First-principles data

Within ωB97M-V/SMD//B3LYP-D4, Ge-O bond breaking by HF2⁻(aq) in GeO2 modeled as a Ge(OH)3-OGe(OH)3 cluster (2 further explicit waters, etchant at 1 mol/L, associative path) (remark: this method missed its lab check) is found to have a gas-phase electronic part of the Gibbs energy barrier at 25 °C of 38.2 kJ/mol, a continuum solvation part of the Gibbs energy barrier at 25 °C of -27.5 kJ/mol, a zero-point part of the Gibbs energy barrier at 25 °C of -1.8 kJ/mol, a thermal enthalpy part of the Gibbs energy barrier at 25 °C of -2.3 kJ/mol and an entropic (-TΔS) part of the Gibbs energy barrier at 25 °C of 6.7 kJ/mol.
a Si dangling bond (backed by three N) with the Si replaced by P, near the interface of Si3N4 on the polar faces of GaN (5.1 Å into the amorphous Si3N4 from interface 2, the N face, (000-1), of GaN against Si3N4) was studied in HSE (remark: one site in one model), where its net spin moment (charge state -2) equals 0.00 μB, its length of the P atom's shortest bond, to N (charge state -2) equals 1.736 Å and its intrinsic atomic orbital (IAO) charge of the P atom (charge state -2) equals 0.36 e.
Se substituting for Cu at the Σ5 (210)[001] symmetric tilt grain boundary in fcc Cu (one Se atom per 0.14 nm² of boundary, pulled along its normal at 0 K with the lateral lattice held, 30-site bicrystal 3.6 Å across at its narrowest with boundaries 12 Å apart) was studied in RPBE (remark: not checked against measurements; a rearranged structure's, as it gave way in part first, so it may depend much on the loading steps; less sure, as a step didn't converge; usually a few % past an instability), where its ideal tensile strength (the highest normal stress) equals 6.2 GPa.
Within rev-vdW-DF2//r²SCAN+rVV10, the reaction Cl(g) → Cl(surface) on bare Ta(110) following chlorine adsorption, 13.0 × 10¹⁴ cm⁻² Cl added (0.92 nm² cell) (remark: r2SCAN+rVV10 missed its lab check) is found to have a mean reaction energy (from zero up to this coverage) of -4.02 eV.
Within PBEsol ΔSCF on r²SCAN geometries, a Ti atom (bonded to 6 N at 2.05 to 2.13 Å; 3.1 Å from the defect's centre; 2.1 Å into the electrode from the electrode's outer plane against the amorphous HfO2) at interstitial H (1.0 Å outside the electrode's outer plane against the amorphous HfO2) in a stack of amorphous HfO2 and amorphous SiO2 between TiN(001) electrodes with 1.7 more O per nm² (remark: atoms' shifts narrowly missed their lab check; one small model of the interface; the stack has a lower, rebuilt form) is found to have a core-level Ti 2p binding-energy shift (relative to the same atom without the defect) of 0.10 eV, an initial-state part of the Ti 2p shift (relative to the same atom without the defect) of 0.20 eV and a final-state (screening) part of the Ti 2p shift (relative to the same atom without the defect) of -0.10 eV.
Within r²SCAN + transition-state theory with a kT/h prefactor, near-interfacial oxygen vacancy in the Al2O3/Al0.25Ga0.75N(0001) system (4.7 Å into the amorphous Al2O3 from interface 2, the N face, (000-1), of Al0.25Ga0.75N against Al2O3, total charge +1, reaction: H in the O vacancy → the vacancy + H on a nearby anion) (remark: one path at one site in one model; not checked against measurements) is found to have a log10 of the zero-point-corrected forward rate per second (at 125 °C) of -27.0 and a log10 of the zero-point-corrected forward rate per second (at 400 °C) of -10.5.
The reaction Co* + 2 Cl* + C2H6(g) → CoCl(C2H5)(g) + HCl(g) at the added Co atom (originally bonded to 4 Cl) on CoCl2(10-14) + 1 CoCl2 unit (1.49 nm² cell) was studied in RPBE//r²SCAN+rVV10 (remark: r2SCAN+rVV10 missed its lab check on which materials etch; another spin state is close in energy; its electronic state is in doubt), where its overall reaction energy per atom removed equals 2.21 eV.
One triplet O2 molecule in a-ZrO2 was studied in transition-state theory on r²SCAN+rVV10 (remark: not checked against measurements; a learned potential made the glass; the search can miss sites where the gas takes an electron or reacts; for the intact gas, which may also react with the glass; uncertain by an order of magnitude or more; a real film may be far more permeable; in some cells the gas reacts beyond the saddle, or a lower path may be missing, or the gas is partly an ion, which semilocal DFT favours, or some of the gas's spin passes to the glass, or a structure isn't fully relaxed, or the top is approximate, as no saddle converged, or one of the path's saddles is unconfirmed, so the barrier may be too low), where its log10 of the permeability in mol/(m s Pa) (dilute gas, 25 °C, median over 5 cells) equals -84.2, its log10 of the permeability in mol/(m s Pa) (dilute gas, 200 °C, median over 5 cells) equals -59.0 and its log10 of the permeability in mol/(m s Pa) (dilute gas, 400 °C, median over 5 cells) equals -46.2.
Within transition-state theory on PBE0-D3(BJ) on r²SCAN+rVV10 geometries, one Kr atom in a-ZrSiO4 (remark: not checked against measurements; a learned potential made the glass; uncertain by an order of magnitude or more; a real film may be far more permeable; in some cells what the saddle joins is unconfirmed) is found to have a log10 of the permeability in mol/(m s Pa) (dilute gas, 25 °C, median over 5 cells) of -68.4, a log10 of the permeability in mol/(m s Pa) (dilute gas, 200 °C, median over 5 cells) of -48.5, a log10 of the permeability in mol/(m s Pa) (dilute gas, 400 °C, median over 5 cells) of -38.4 and a log10 of the permeability in mol/(m s Pa) (dilute gas, 900 °C, median over 5 cells) of -28.2.
Within rev-vdW-DF2, an ordered monolayer of the alkyne C8H6 (R-C≡CH → RCC* + ½ H2, R = phenyl) on (111) face of bare gold (remark: this kind of calculation missed its lab check; without the herringbone reconstruction) is found to have a packing density with the lowest energy per molecule (out of 3.43, 3.92 and 4.58) of 4.58 molecules/nm².
Within r²SCAN ΔSCF on r²SCAN+rVV10 geometries, a C atom (in CH3Ga; bonded to 3 H and Ga) of the adsorbed product of the step O-H* + O-GaMe2* → (O)2GaMe* + CH4 (earlier: GaMe3 binds at O-H and loses Me as CH4) on hydroxylated alpha-phase Al2O3 (0001) with 15.3 × 10¹⁴ bridging OH groups per cm² (coverage 0.73 per nm²) (remark: not checked against measurements; the product may have lower forms) is found to have a core-level C 1s binding-energy shift (relative to C bonded to 3 H and Ga in gaseous GaMe3) of -1.09 eV, an initial-state part of the C 1s shift (relative to C bonded to 3 H and Ga in gaseous GaMe3) of -0.32 eV and a final-state (screening) part of the C 1s shift (relative to C bonded to 3 H and Ga in gaseous GaMe3) of -0.77 eV.
The etch reaction ZnF2(s) + iPrOH(g) → ZnF(OiPr)(g) + HF(g) of ZnF2 bulk in P42/mnm was studied in rev-vdW-DF2//r²SCAN+rVV10 (remark: only r2SCAN+rVV10 has a lab check's verdict), where its overall reaction energy per atom removed equals 2.42 eV.
the formation of Ta(N(CH3)2)Br4 and Al(N(CH3)2)2Br from TaBr5 and Al(N(CH3)2)3 via gas-phase ligand exchange was studied in transition-state theory with Eckart tunneling on ωB97M-V//ωB97X-D3(BJ) (remark: not checked against measurements; in ωB97M-V at 300 °C it's limited by collisions, so only an upper bound; overstated, as the saddle lies below the reactants), where its log10 of the rate constant in cm³ molecule⁻¹ s⁻¹ (100 °C, high-pressure limit) equals -9.7, its log10 of the rate constant in cm³ molecule⁻¹ s⁻¹ (200 °C, high-pressure limit) equals -9.7, its log10 of the rate constant in cm³ molecule⁻¹ s⁻¹ (300 °C, high-pressure limit) equals -9.6 and its log10 of the rate constant in cm³ molecule⁻¹ s⁻¹ (400 °C, high-pressure limit) equals -9.8.
Within HISS + transition-state theory with a kT/h prefactor, an O vacancy near the a-Al2O3/SnO(001) interface (2.7 Å into the amorphous Al2O3 from interface 1, total charge +1, reaction: H in the O vacancy → the vacancy + H on a nearby anion) (remark: one path at one site in one model; an end point may not be fully relaxed; not checked against measurements) is found to have a log10 of the zero-point-corrected forward rate per second (at 125 °C) of -17.4 and a log10 of the zero-point-corrected forward rate per second (at 400 °C) of -4.8.
Bi on Zn's site in wurtzite ZnO in P63mc (net spin 0 μB at charge +3 and 1 μB at charge +2) was studied in DD-r²SCAN, where its mass-weighted displacement ΔQ between the charge states (+3/+2) equals 6.43 amu^½ Å and its largest displacement of an atom between the charge states (+3/+2) equals 0.68 Å.
An Os_{Al} center in Al1 N1 (net spin 1 μB at charge 0 and 2 μB at charge -1) was studied in DD-r²SCAN (remark: such values missed their lab check), where its relaxation energy (charge 0, from the geometry of charge -1) equals 0.71 eV, its Huang Rhys factor (charge 0, from the geometry of charge -1) equals 9.9, its effective phonon energy (charge 0, along the 0/-1 configuration coordinate) equals 63 meV, its relaxation energy (charge -1, from the geometry of charge 0) equals 0.72 eV, its Huang Rhys factor (charge -1, from the geometry of charge 0) equals 10 and its effective phonon energy (charge -1, along the 0/-1 configuration coordinate) equals 61 meV.
Within DD-PBE0 on HSE06 geometries, Li on Zn's site next to Sn on Ga's site in InGaZnO4 in P2/m (Ga and Zn ordered in rows, charge +1, spin 1/2, about C1 symmetry, nucleus: O with 2 Ga at 1.97 to 1.98 Å and 1 Li at 2.14 Å, with the most spin) is found to have an isotropic ¹⁷O hyperfine coupling a of -52.0 MHz, an axial ¹⁷O hyperfine coupling b (A∥ = a + 2b) of -125 MHz, a quadrupole coupling eQVzz/h of ¹⁷O of -12.6 MHz and a net spin on the atom (in its Voronoi cell) of 0.816 electrons.
Within ωB97X-D3(BJ) (ωB97X-V for some structures), the gas-phase reaction Ru(C6H6) + Si(OH)4 → RuH(OSi(OH)3)(C6H6) (second reactant: a molecular model of a silanol, in a model with no Si-H; surface modeled: silica) (remark: the new group bends back onto the metal, which a surface may not allow) is found to have a zero-point contribution to the reaction enthalpy of 7.0 kJ/mol.
gaseous CrO2H(NMe2) (name: (dimethylamido)hydridodioxochromium) was studied in ωB97M-V without VV10//ωB97X-D3(BJ) (remark: not checked against measurements), where its mean static electronic polarizability equals 11.7 Å³.
Within optB88-vdW//rev-vdW-DF2, Al(EtCp)Cl2 adsorbed on Al-terminated Ni2Al3(10-11) (remark: the same calculation in rev-vdW-DF2 missed its lab check) is found to have an adsorption energy (negative if bound) of -2.68 eV and a formation energy (against Al(s), CH4(g), HCl(g) and H2(g)) of 1.80 eV.
Within G0W0@ωB97X-D3(BJ)//ωB97X-D3(BJ), gaseous Zn(OAc)2 (name: bis(acetato)zinc) is found to have a binding energy of occupied level 1 (counted from the highest, with levels of like energy grouped) of 11.0 eV.
AlP (F-43m) with Se replacing 3.12% of the P atoms (7.6×10²⁰ cm⁻³) (periodic array of neutral dopants, at the undoped r2SCAN lattice, no spin-orbit coupling) was studied in r²SCAN (remark: not checked against measurements), where its band velocity relative to the undoped band's (corrected for the array's band folding, at the Fermi surface) equals 1.01, its spectral weight kept by the unfolded band (at the Fermi surface) equals 92 %, its share of the band on Se (at the Fermi surface) equals 2.8 % and its share of the band on the replaced atom before doping (at the Fermi surface) equals 1.5 %.
Within HSE06-D3//r²SCAN+rVV10, pyridine adsorbed on bare 4H-SiC(11-20) (coverage 0.93 per nm², intact) (remark: the same calculation in r2SCAN+rVV10 missed its lab check) is found to have an adsorption energy (negative if bound) of -4.01 eV.
Within rev-vdW-DF2, an ordered monolayer of the thiol C12H26S (R-SH → RS* + ½ H2, R = dodecyl) on pristine (100) face of TiC (4.29 molecules per nm², 2 per cell) (remark: this kind of calculation missed its lab check) is found to have a monolayer thickness (from the uncoated surface's top atom to the molecules', not counting H) of 12.6 Å.